Ta2GeTe in Imm2 by TPSS -> electronic DOS in a window of about ±0.2 eV centered on the Fermi energy 0.245 states/eV per atom, mean Fermi velocity ⟨v_F⟩ 3.811 10⁵ m/s